With DD-r²SCANH with spin-orbit coupling, we obtain for BeAg2SiTe4 (I-4, #82) a difference between the lowest direct and fundamental band gaps (E_dir − Eg) in DD-r2SCANH of 0.15 eV. Calculations on NaNb3O8 (P21/c) with DD-r²SCANH with spin-orbit coupling yield a difference between the lowest direct and fundamental band gaps (E_dir − Eg) in DD-r2SCANH of 0.00 eV. Calculations on orthorhombic Pb2Sb2O7 (Ima2, #46) with DD-r²SCANH with spin-orbit coupling yield a difference between the lowest direct and fundamental band gaps (E_dir − Eg) in DD-r2SCANH of 0.22 eV. Calculations on alpha-SrSiO3 (C2/c) with DD-r²SCANH with spin-orbit coupling yield a difference between the lowest direct and fundamental band gaps (E_dir − Eg) in DD-r2SCANH of 0.06 eV. With DD-r²SCANH with spin-orbit coupling, we obtain for HfBa2O4 (I4/mmm, #139) a difference between the lowest direct and fundamental band gaps (E_dir − Eg) in DD-r2SCANH of 0.14 eV. Calculations on RbCO2N5 (Cc) with DD-r²SCANH with spin-orbit coupling yield a difference between the lowest direct and fundamental band gaps (E_dir − Eg) in DD-r2SCANH of 0.00 eV. Calculations on InSiTe3 (P-31m) with DD-r²SCANH with spin-orbit coupling yield a difference between the lowest direct and fundamental band gaps (E_dir − Eg) in DD-r2SCANH of 0.37 eV. Calculations on Ba3MgTa2O9 (P-3m1) with DD-r²SCANH with spin-orbit coupling yield a difference between the lowest direct and fundamental band gaps (E_dir − Eg) in DD-r2SCANH of 0.12 eV. Calculations on ordered MgTe0.75S0.25 (Pmm2, #25) with DD-r²SCANH with spin-orbit coupling yield a difference between the lowest direct and fundamental band gaps (E_dir − Eg) in DD-r2SCANH of 0.00 eV. Calculations on SiSeS (P21/c) with DD-r²SCANH with spin-orbit coupling yield a difference between the lowest direct and fundamental band gaps (E_dir − Eg) in DD-r2SCANH of 0.03 eV. Calculations on ordered ZnSe0.75S0.25 (R3m, #160) with DD-r²SCANH with spin-orbit coupling yield a difference between the lowest direct and fundamental band gaps (E_dir − Eg) in DD-r2SCANH of 0.00 eV. With DD-r²SCANH with spin-orbit coupling, we obtain for Sr2YNbO6 (P21/c) a difference between the lowest direct and fundamental band gaps (E_dir − Eg) in DD-r2SCANH of 0.04 eV. With DD-r²SCANH with spin-orbit coupling, we obtain for Lu4Ba3O9 (R3, #146) a difference between the lowest direct and fundamental band gaps (E_dir − Eg) in DD-r2SCANH of 0.00 eV. Calculations on SmZnPO (R-3m) with DD-r²SCANH (remark: 4f levels left out) yield a difference between the lowest direct and fundamental band gaps (E_dir − Eg) in DD-r2SCANH of 0.18 eV. Calculations on AlGa2Te3 (C2/m, #12) with DD-r²SCANH with spin-orbit coupling yield a difference between the lowest direct and fundamental band gaps (E_dir − Eg) in DD-r2SCANH of 0.03 eV. With DD-r²SCANH with spin-orbit coupling, we obtain for Zn2SiO5 (Imm2, #44) a difference between the lowest direct and fundamental band gaps (E_dir − Eg) in DD-r2SCANH of 0.04 eV.